Formula, Case, Theory, Remark, Result
bare (0001) face of ruthenium, "reaction CoCp2 → C10H9Co* + H* (by C-H scission; CoCp2 = bis(cyclopentadienyl)cobalt) at a full inhibitor layer of bis(dimethylamino)dimethylsilane (bound by SiMe2(NMe2)2 → SiC6H17N2* + ½ H2; 1.9 per nm²), 1.57 nm² surface unit cell", r²SCAN+rVV10, "the inhibitors move aside, over an unknown barrier", C–H distance of the forming or breaking bond in the activated complex 1.54 Å; H–Ru distance of the forming or breaking bond in the activated complex 1.62 Å; C–Ru distance of the forming or breaking bond in the activated complex 2.06 Å
bare (111) face of copper, "reaction HfCp(NMe2)3 → C11H22HfN3* + H* (by C-H scission; HfCp(NMe2)3 = (cyclopentadienyl)tris(dimethylamido)hafnium) at a full inhibitor layer of (dimethylamino)dimethyl(octyl)silane (bound by SiMe2(nOct)(NMe2) → SiC12H28N* + ½ H2; 1.3 per nm²), less one molecule per cell,, 1.48 nm² surface unit cell", r²SCAN+rVV10, -, C–H distance of the forming or breaking bond in the activated complex 1.84 Å; H–Cu distance of the forming or breaking bond in the activated complex 1.87 Å; C–Cu distance of the forming or breaking bond in the activated complex 3.43 Å
bare (110) face of tungsten, "reaction Hf(OtBu)4 → C16H35HfO4* + H* (by C-H scission; Hf(OtBu)4 = tetrakis(tert-butoxo)hafnium) at a full inhibitor layer of butanethiol (bound by BuSH → C4H9S* + ½ H2; 6.1 per nm²), less one molecule per cell,, 1.48 nm² surface unit cell", r²SCAN+rVV10, the reference layer relaxed to a lower form, C–H distance of the forming or breaking bond in the activated complex 1.81 Å; H–W distance of the forming or breaking bond in the activated complex 1.88 Å; C–W distance of the forming or breaking bond in the activated complex 2.90 Å
bare c-TaN(100) (distorted), "reaction Hf(NMe2)4 → C8H23HfN4* + H* (by C-H scission, on the surface's metal atoms; Hf(NMe2)4 = tetrakis(dimethylamido)hafnium) at a full inhibitor layer of bis(dimethylamino)dimethylsilane (bound by SiMe2(NMe2)2 → SiC4H12N* + C2H6N*; 1.3 per nm²), 1.54 nm² surface unit cell", r²SCAN+rVV10, its electronic state is in doubt; the ideal slab's distortion is peculiar to this cell, C–H distance of the forming or breaking bond in the activated complex 1.96 Å; H–Ta distance of the forming or breaking bond in the activated complex 1.89 Å; C–Ta distance of the forming or breaking bond in the activated complex 3.85 Å
bare W-terminated WC(0001), "reaction Ru(EtCp)2 → C14H17Ru* + H* (by C-H scission; Ru(EtCp)2 = bis(ethylcyclopentadienyl)ruthenium) at a full inhibitor layer of (dimethylamino)trimethylsilane (bound by SiMe3(NMe2) → SiC4H12N* + CH3*; 1.1 per nm²), 0.88 nm² surface unit cell", r²SCAN+rVV10, an unconfirmed saddle, C–H distance of the forming or breaking bond in the activated complex 1.50 Å; H–W distance of the forming or breaking bond in the activated complex 1.86 Å; C–W distance of the forming or breaking bond in the activated complex 2.33 Å
clean NiAl(110) surface, "reaction Ru(EtCp)2 → C14H17Ru* + H* (by C-H scission; Ru(EtCp)2 = bis(ethylcyclopentadienyl)ruthenium) at a full inhibitor layer of butanethiol (bound by BuSH → C4H9S* + ½ H2; 6.5 per nm²), less one molecule per cell,, 0.92 nm² surface unit cell", r²SCAN+rVV10, the reference layer relaxed to a lower form, C–H distance of the forming or breaking bond in the activated complex 1.86 Å; H–Al distance of the forming or breaking bond in the activated complex 1.92 Å; C–Al distance of the forming or breaking bond in the activated complex 2.64 Å
bare (111) face of platinum, "reaction Hf(NMe2)4 → C8H23HfN4* + H* (by C-H scission; Hf(NMe2)4 = tetrakis(dimethylamido)hafnium) at a full inhibitor layer of pyridine (bound by pyridine → C5H4N* + ½ H2; 4.2 per nm²), less one molecule per cell,, 1.67 nm² surface unit cell", r²SCAN+rVV10, -, C–H distance of the forming or breaking bond in the activated complex 1.60 Å; H–Pt distance of the forming or breaking bond in the activated complex 1.66 Å; C–Pt distance of the forming or breaking bond in the activated complex 2.51 Å
Mo(110) with a (2×1) array of threefold-coordinated O adatoms at a coverage of 0.5 ML, "reaction Ru(EtCp)2 → C14H17Ru* + H* (by C-H scission, on the surface's metal atoms; Ru(EtCp)2 = bis(ethylcyclopentadienyl)ruthenium) at a full inhibitor layer of (dimethylamino)trimethylsilane (bound by SiMe3(NMe2) → SiC3H9* + C2H6N*; 1.1 per nm²), 1.82 nm² surface unit cell", r²SCAN+rVV10, "an unconfirmed saddle; the inhibitors move aside, over an unknown barrier", C–H distance of the forming or breaking bond in the activated complex 1.59 Å; H–Mo distance of the forming or breaking bond in the activated complex 1.84 Å; C–Mo distance of the forming or breaking bond in the activated complex 2.27 Å
bare (0001) face of cobalt, "reaction CoCp2 → C10H9Co* + H* (by C-H scission; CoCp2 = bis(cyclopentadienyl)cobalt) at a full inhibitor layer of acetic acid (bound by AcOH → C2H3O2* + ½ H2; 6.8 per nm²), less one molecule per cell,, 1.47 nm² surface unit cell", r²SCAN+rVV10, "the inhibitors move aside, over an unknown barrier", C–H distance of the forming or breaking bond in the activated complex 1.78 Å; H–Co distance of the forming or breaking bond in the activated complex 1.49 Å; C–Co distance of the forming or breaking bond in the activated complex 1.88 Å